Calculated properties

second activated complex formed as HF acts with H3O⁺ to break the Al–O bond of AlF2(H2O)-OAl(OH)2(H2O) (a cluster mimicking Al2O3) in aqueous solution, 3 further explicit waters, etchant at 1 mol/L, its parts already together, a path on which the metal first binds the new group; at this point: Al-O breaks; ωB97M-V/SMD//B3LYP-D4; Wiberg bond order (WBO) of the aluminum–oxygen bond to the leaving group: 0.08